r2SCAN meta-GGA predicts that the (001) surface of Ag3Rh(PO4)2 in C2/m (ending in half a plane of Ag over O, from the bulk band edges) has an E_vac − E_CBM of 3.6 eV.
HSE06 hybrid DFT predicts that the (11-1) surface of NaOH in P21/m (ending in O over NaH, from the bulk band edges) has an E_vac − E_CBM of -0.5 eV.